First-principles data

tetragonal BaSi2P2 (P42mc) was studied in r2SCAN, where its shear modulus equals 41.1 GPa, its Young's modulus equals 101 GPa, its Poisson's ratio (μ) equals 0.23, its density ρ equals 3.61 g/cm³, its bulk modulus −V(∂P/∂V) equals 62.2 GPa and its universal elastic anisotropy index equals 0.16.

trigonal TlCr2RhO8 (P-3m1) was studied in r2SCAN, where its electron effective mass m_n* (density of states) equals 9.4 m₀, its conduction-band effective DOS at 300 K equals 7.2e+20 per cm³, its energy difference between the first and second conduction bands equals 0.14 eV, its m_h* equals 1.9 m₀, its DOS effective mass m*_DOS (holes) equals 7.6 m₀ and its 300 K effective density of valence-band states N_V equals 5.2e+20 per cm³.

HfNi7P2 (I4/mmm) was studied in r2SCAN, where its optical dielectric constant (real part, 633 nm) equals -3.6 and its absorptive part ε_2 of the complex permittivity for 633 nm light equals 26.

Within r2SCAN+rVV10, HgGeSe (Pmn21) (remark: elastically unstable) is found to have a density ρ of 7.41 g/cm³.